- α-quartz GeO2, under biaxial strain of +1% in the (10-10) plane: rigid-ion Morse (force field) energy relative to the unstrained cell 0.343 meV/atom, mean in-plane stress, positive in tension 0.273 GPa
- Al2LuYO6 in No. 164, under biaxial strain of -0.8% in the (10-10) plane: MACE-MPA-0+D3(BJ) (machine-learned potential) energy relative to the unstrained cell 1.230 meV/atom, mean in-plane stress, positive in tension -2.165 GPa
- GaB2P3 in No. 36, +2.4% biaxial strain in (100), no Poisson relaxation: PBE+D3(BJ) energy relative to the unstrained cell 16.89 meV/atom, mean in-plane stress, positive in tension 7.449 GPa
- In5Sb4Bi in No. 160, under biaxial strain of +1.6% in the (0001) plane: PET-OMat-S+D3(BJ) (machine-learned potential) energy relative to the unstrained cell 4.688 meV/atom, mean in-plane stress, positive in tension 1.249 GPa
- Cd3Pb3S2Se4 in No. 99, under biaxial strain of +0.8% in the (110) plane: PBE energy relative to the unstrained cell 1.011 meV/atom, mean in-plane stress, positive in tension 0.882 GPa
- Al10WTa in No. 149, +2.4% [11-20] uniaxial strain, lateral dimensions fixed: r2SCAN energy relative to the unstrained cell 6.583 meV/atom, uniaxial stress, positive in tension 5.445 GPa
- 1T-HfS2 in P-3m1, +2% biaxial strain in the (0001) plane: PBE+D3(BJ) energy relative to the unstrained cell 8.526 meV/atom, mean in-plane stress, positive in tension 3.168 GPa
- In8N5P3 in P3m1, +3% biaxial strain in the (0001) plane, other dimensions held: PBE energy relative to the unstrained cell 18.56 meV/atom, mean in-plane stress, positive in tension 4.999 GPa
- ordered PtGe0.5Si0.5 in No. 31, under biaxial strain of +1.5% in the (010) plane: PET-MAD-S 1.6 (machine-learned potential) energy relative to the unstrained cell 4.048 meV/atom, mean in-plane stress, positive in tension 2.579 GPa
- SiC2 in No. 164, under biaxial strain of -1% in the (0001) plane: Tersoff (force field) energy relative to the unstrained cell 69.81 meV/atom, mean in-plane stress, positive in tension -106.1 GPa
- TiO2(B) in C2/m, +0.8% biaxial strain in the (001) plane: PBEsol energy relative to the unstrained cell 1.634 meV/atom, mean in-plane stress, positive in tension 2.853 GPa
- GaIn5AsP2Sb3 in No. 6, [010]–[001] shear strain: +3.6%: PBEsol energy relative to the unstrained cell 2.503 meV/atom, shear stress 0.763 GPa
- Cu2ZnHfS4 in I-4, -1% uniaxial strain along [110]: PBEsol energy relative to the unstrained cell 0.376 meV/atom, uniaxial stress, positive in tension -0.581 GPa
- AlInScN3 in No. 156, [1-100]–[0001] shear strain: +3.6%: PET-OMat-S (machine-learned potential) energy relative to the unstrained cell 4.641 meV/atom, shear stress 3.866 GPa
- spinel In2NiS4, -0.75% axial strain in the [111] direction: SevenNet-0 (machine-learned potential) energy relative to the unstrained cell 0.302 meV/atom, uniaxial stress, positive in tension -0.614 GPa
- Fe2Co3Ag3 in P4mm, +2.4% uniaxial strain along [100]: EAM (force field) energy relative to the unstrained cell 2.359 meV/atom, uniaxial stress, positive in tension 2.332 GPa
- 2H-WSe2, under biaxial strain of +4.5% in the (0001) plane: GFN1-xTB (tight binding) energy relative to the unstrained cell 44.34 meV/atom, mean in-plane stress, positive in tension 7.807 GPa
- ordered Ge0.25Si0.75 in No. 156, +0.8% axial strain in the [0001] direction: PBE energy relative to the unstrained cell 0.771 meV/atom, uniaxial stress, positive in tension 1.446 GPa
- CuLiBr2 in No. 115, under biaxial strain of +0.75% in the (001) plane: r2SCAN+D3(BJ) energy relative to the unstrained cell 0.165 meV/atom, mean in-plane stress, positive in tension 0.164 GPa
- ordered In0.25Al0.75As in No. 215, +0.75% axial strain in the [001] direction: GFN1-xTB (tight binding) energy relative to the unstrained cell 0.137 meV/atom, uniaxial stress, positive in tension 0.267 GPa
- WMoO6 in Cmm2, +1.5% uniaxial strain along [010], other dimensions held: PBE energy relative to the unstrained cell 1.682 meV/atom, uniaxial stress, positive in tension 2.705 GPa
- ordered Ga0.5Al0.5N in No. 156, +2.25% biaxial strain in (0001), no Poisson relaxation: PBE energy relative to the unstrained cell 15.46 meV/atom, mean in-plane stress, positive in tension 9.513 GPa
- ZnK4P2 in No. 166, under biaxial strain of +0.5% in the (0001) plane: CHGNet 0.3.0 (machine-learned potential) energy relative to the unstrained cell 0.142 meV/atom, mean in-plane stress, positive in tension 0.131 GPa
- tetragonal perovskite NbKO3, +0.8% axial strain in the [100] direction: r2SCAN+D3(BJ) energy relative to the unstrained cell 0.869 meV/atom, uniaxial stress, positive in tension 2.708 GPa